Within PBEsol, the (110) surface plane of ZrPt5Zn4 [P4/mmm] (8.2 Å thin film) is found to have a surface energy per unit area of 1.82 J m⁻².

Within PBEsol, a Mn-on-Te substitution in alpha-tellurium(IV) oxide (sublattice concentration 1/16) is found to have a cell spin magnetic moment of 3 Bohr magnetons and a maximum local spin moment of 2.269 Bohr magnetons.

Within HSE06, Al5NP4 [I-4] is found to have a computed widest band gap in the vicinity of the Fermi level of 2.211 eV and a computed E_LUMO − E_HOMO of 2.211 eV.

Within SevenNet-l3i5+D3(BJ) (machine-learned potential), ordered CdS0.6Te0.4 [Imm2] is found to have a V/N of 28.6 A^3/atom.

A neutral Ta vacancy in HfTaV2Ge2 [P4mm] (24-atom cell) was studied in LDA, where its N(E) within ~0.4 eV of E_F equals 0.573 states/eV per atom.

Within HSE06, Ni4Co3In3 [P2/m] is found to have a computed band gap E_g of 0.00 eV.

The (110) surface plane of La2Rh2Au [Cmmm] (11.4 Å thin film) was studied in WC, where its vacuum work function equals 2.11 eV.

The (101) surface plane of SrCo2Sb2 [I4/mmm] (8.0 Å thin film) was studied in r2SCAN, where its vacuum work function equals 4.71 eV.

A Hf-on-Sb substitution in AuSbS2 [P-1] (sublattice concentration 1/8) was studied in optPBE-vdW (remark: doubtful: it includes the strain energy of another functional's geometry), where its substitution energy E_sub equals -2.33 eV.

Neutral antisite In on the La sublattice (14-fold site) in La9In3C2 [P-3m1] (28-site supercell, all Δμ = 0 relative to the elemental phases) was studied in PBEsol, where its E_form equals 0.97 eV.

Within r2SCAN, a neutral missing Ga atom (4-fold site) in Ba2Zn4Ga3Si [P-4m2] (30 atoms/cell) is found to have a N(E) within ~0.4 eV of E_F of 0.409 states/eV per atom.

Within r2SCAN, a Mg-on-Bi substitution in a sheet of BiSb3S3Te3 (sublattice concentration 1/4) is found to have a maximum local spin moment of 0.064 Bohr magnetons.